Simulation summary

LDA gives BaAg₂GeSe₂S₂ [Fmm2, orthorhombic] (remark: doubtful: it includes the strain energy of another functional's geometry) a BaAg₂GeS₄–BaAg₂GeSe₄ mixing energy (I4̄2m endmembers as reference) of 8.653 meV/atom.